r²SCAN+rVV10 gives LiHgI₃ (Cmc2₁, No. 36) a wavenumber of the lowest optical phonon at the Γ point of 18 cm⁻¹ and a frequency of the highest optical mode at the Γ point (LO–TO splitting included) of 235 cm⁻¹.
r²SCAN+U gives RbGdW₂O₈ (C2/c, No. 15) a wavenumber of the lowest optical phonon at the Γ point of 70 cm⁻¹.
r²SCAN gives Ba3NiO4 (R-3c) a wavenumber of the lowest optical phonon at the Γ point of -454 cm⁻¹.
r²SCAN+U gives YMoO3 (Pnma) a wavenumber of the lowest optical phonon at the Γ point of 65 cm⁻¹.
r²SCAN+U gives wolframite NiWO₄ a wavenumber of the lowest optical phonon at the Γ point of 99 cm⁻¹.
r²SCAN+D4 predicts that Cd₃(TeO₃)₂Cl₂ (C2/m, No. 12) has a wavenumber of the lowest optical phonon at the Γ point of -49 cm⁻¹ and a frequency of the highest optical mode at the Γ point (LO–TO splitting included) of 803 cm⁻¹.
r²SCAN+U gives CaLaFeMoO₆ (Pc, No. 7) a wavenumber of the lowest optical phonon at the Γ point of 92 cm⁻¹.
r²SCAN+rVV10 predicts that Mg₃ZnTe₄ (P4̄3m, No. 215) has a wavenumber of the lowest optical phonon at the Γ point of 55 cm⁻¹, a frequency of the highest optical mode at the Γ point (LO–TO splitting included) of 296 cm⁻¹ and an average frequency of the IR-active modes of 210 cm⁻¹.
r²SCAN+D4 gives 4H-GaSe a wavenumber of the lowest optical phonon at the Γ point of 12 cm⁻¹, a frequency of the highest optical mode at the Γ point (LO–TO splitting included) of 310 cm⁻¹ and a largest principal static dielectric constant of 10.29.
r²SCAN+rVV10 predicts that CsHg2Cl5 (P21/m) has a wavenumber of the lowest optical phonon at the Γ point of 23 cm⁻¹ and a frequency of the highest optical mode at the Γ point (LO–TO splitting included) of 358 cm⁻¹.
r²SCAN+rVV10 predicts that Tl₂ZnSnS₄ (I4̄2m, No. 121) has a wavenumber of the lowest optical phonon at the Γ point of 16 cm⁻¹ and a frequency of the highest optical mode at the Γ point (LO–TO splitting included) of 378 cm⁻¹.
r²SCAN+U predicts that Sr2Mn(OH)6 (P21/c) has a wavenumber of the lowest optical phonon at the Γ point of 83 cm⁻¹.
r²SCAN+U predicts that Cu5V2O10 (P21/c) has a wavenumber of the lowest optical phonon at the Γ point of 35 cm⁻¹.
r²SCAN+rVV10 gives InAs2Te (P4/mmm) a wavenumber of the lowest optical phonon at the Γ point of -164 cm⁻¹ and a highest zone-centre vibrational wavenumber excluding the longitudinal-optical (LO) shift of 180 cm⁻¹.
r²SCAN+rVV10 predicts that Hg₄CdAs₂I₄ (P2₁, No. 4) has a wavenumber of the lowest optical phonon at the Γ point of 13 cm⁻¹ and a frequency of the highest optical mode at the Γ point (LO–TO splitting included) of 263 cm⁻¹.
r²SCAN gives BaCrF₅ (P2₁2₁2₁, No. 19) a wavenumber of the lowest optical phonon at the Γ point of 39 cm⁻¹.